DFT results

According to r2SCAN+rVV10, the Al-terminated lithium aluminate (101)/titanium nitride (001) interface (remark: this method failed a lab check: a work of adhesion's change between two substrates) has a work of separation of 1.81 J/m², a work of adhesion (at most twice the metal's surface energy) of 1.81 J/m² and a contact angle of 89 degrees.
At the r2SCAN with HSE06 band edges level, the Gd5Si3–silicon (111) interface, with Bi segregation (remark: this method failed its lab check; 4f levels left out) shows an electron barrier of 0.30 eV and a hole barrier of 0.82 eV.